First-principles data

AuCu3-type YIn3 in Pm-3m, +1.5% biaxial strain in the (001) plane
functional: DFT-PBEsol
near-Fermi-level density of states (DOS, window half-width ≈ 0.2 eV): 0.447 states/eV per atom
average electron speed at the Fermi level: 7.239 10⁵ m/s
Drude plasma energy ħω_p averaged over directions: 6.263 eV
intraband plasma frequency ω_p (E ∥ ab): 6.079 eV
c-axis Drude plasma frequency: 6.615 eV
directionally averaged resistivity–mean free path product: 11.71 10⁻¹⁶ Ω m²

blue gold (AuIn2)
functional: RPBE+D3
near-Fermi-level density of states (DOS, window half-width ≈ 0.2 eV): 0.357 states/eV per atom
average electron speed at the Fermi level: 11.36 10⁵ m/s

Al2Ti in Immm
functional: DFT-r2SCAN
near-Fermi-level density of states (DOS, window half-width ≈ 0.2 eV): 0.857 states/eV per atom
average electron speed at the Fermi level: 3.498 10⁵ m/s

AlB2-type TiB2 in P6/mmm
functional: DFT-PBE
near-Fermi-level density of states (DOS, window half-width ≈ 0.2 eV): 0.129 states/eV per atom

AlNbC2 in P-6m2
functional: DFT-PBE
near-Fermi-level density of states (DOS, window half-width ≈ 0.2 eV): 0.123 states/eV per atom

AuCuIn in F-43m
functional: DFT-r2SCAN
near-Fermi-level density of states (DOS, window half-width ≈ 0.2 eV): 0.378 states/eV per atom
average electron speed at the Fermi level: 11.42 10⁵ m/s
Drude plasma energy ħω_p averaged over directions: 8.408 eV
directionally averaged resistivity–mean free path product: 8.418 10⁻¹⁶ Ω m²

Al3N2P in P3m1, on the lattice of Ga3N2P
functional: DFT-PBE
near-Fermi-level density of states (DOS, window half-width ≈ 0.2 eV): 0.073 states/eV per atom

B2 PdCu, +3% biaxial strain in the (110) plane, other dimensions held
functional: DFT-r2SCAN
remark: doubtful
near-Fermi-level density of states (DOS, window half-width ≈ 0.2 eV): 0.572 states/eV per atom

WMoCAl in P3m1
functional: DFT-PBE
near-Fermi-level density of states (DOS, window half-width ≈ 0.2 eV): 0.617 states/eV per atom
average electron speed at the Fermi level: 3.326 10⁵ m/s

B2 YMg
functional: DFT-r2SCAN
near-Fermi-level density of states (DOS, window half-width ≈ 0.2 eV): 1.119 states/eV per atom
average electron speed at the Fermi level: 3.439 10⁵ m/s

CuAl2 in Fm-3m, on the lattice of AuAl2
functional: DFT-PBE
near-Fermi-level density of states (DOS, window half-width ≈ 0.2 eV): 0.347 states/eV per atom
average electron speed at the Fermi level: 10.63 10⁵ m/s

δ′-NbN in P63/mmc, +1.2% biaxial strain in the (0001) plane
functional: revPBE
near-Fermi-level density of states (DOS, window half-width ≈ 0.2 eV): 0.213 states/eV per atom
average electron speed at the Fermi level: 4.802 10⁵ m/s

NbW2 in P-3m1
functional: DFT (LDA)
near-Fermi-level density of states (DOS, window half-width ≈ 0.2 eV): 0.446 states/eV per atom
average electron speed at the Fermi level: 8.086 10⁵ m/s

LuAuGe in P6_3mc, on the lattice of LaAuGe
functional: LDA (VWN)
near-Fermi-level density of states (DOS, window half-width ≈ 0.2 eV): 0.303 states/eV per atom

hexagonal close-packed Ti
functional: revPBE
near-Fermi-level density of states (DOS, window half-width ≈ 0.2 eV): 1.040 states/eV per atom
average electron speed at the Fermi level: 2.827 10⁵ m/s

LaAuGe in P6_3mc, +1.5% biaxial strain in the (0001) plane, other dimensions held
functional: DFT (LDA)
remark: doubtful
near-Fermi-level density of states (DOS, window half-width ≈ 0.2 eV): 0.132 states/eV per atom

VZr2N3 in P-3m1
functional: DFT-PBE
remark: doubtful
near-Fermi-level density of states (DOS, window half-width ≈ 0.2 eV): 0.503 states/eV per atom

ordered Ta0.5Nb0.5 in P4/nmm
functional: DFT-PBE
near-Fermi-level density of states (DOS, window half-width ≈ 0.2 eV): 1.319 states/eV per atom
average electron speed at the Fermi level: 5.227 10⁵ m/s

delta′-LiAl3 in Pm-3m, on the lattice of ScAl3
functional: revTPSS
near-Fermi-level density of states (DOS, window half-width ≈ 0.2 eV): 0.334 states/eV per atom
average electron speed at the Fermi level: 11.52 10⁵ m/s

LiIrIn2 in Fm-3m
functional: LAK
near-Fermi-level density of states (DOS, window half-width ≈ 0.2 eV): 0.339 states/eV per atom
average electron speed at the Fermi level: 9.589 10⁵ m/s

TiTaCu2 in Pmmm
functional: DFT-r2SCAN
near-Fermi-level density of states (DOS, window half-width ≈ 0.2 eV): 0.865 states/eV per atom
average electron speed at the Fermi level: 4.005 10⁵ m/s
Hill-averaged shear modulus G_H: 55.32 GPa
VRH-averaged elastic modulus E: 149.2 GPa
Drude plasma energy ħω_p averaged over directions: 5.967 eV
directionally averaged resistivity–mean free path product: 7.176 10⁻¹⁶ Ω m²

fluorite-type LuH2
functional: DFT-PBE
near-Fermi-level density of states (DOS, window half-width ≈ 0.2 eV): 0.195 states/eV per atom
average electron speed at the Fermi level: 7.141 10⁵ m/s

ordered Hf0.5Zr0.5NbN2 in P-6m2, on the lattice of HfTaNb2N4
functional: DFT (LDA)
near-Fermi-level density of states (DOS, window half-width ≈ 0.2 eV): 0.331 states/eV per atom

CsN2 in I4/mmm
functional: DFT-PBE
near-Fermi-level density of states (DOS, window half-width ≈ 0.2 eV): 0.662 states/eV per atom
average electron speed at the Fermi level: 3.643 10⁵ m/s